Computed values

ordered Sn$_{0.5}$Ge$_{0.5}$Se (Pmn2$_1$) by rev-vdW-DF2 -> energy relative to the P21/c order 3.754 meV/atom
CaMgO$_4$ (R$\bar{3}$), P$\bar{1}$ ordering, 50% unlike pairs by HSE06 hybrid DFT -> energy relative to the P21/c order 25.99 meV/atom
WAlO$_4$ (C2/m) by PET-MAD-S 1.6 (machine-learned potential) -> energy relative to the P21/c order 17.82 meV/atom
ScNb2O6 (P21) by r2SCAN-L (remark: doubtful: it includes the strain energy of another functional's geometry) -> energy relative to the P21/c order 1.154 meV/atom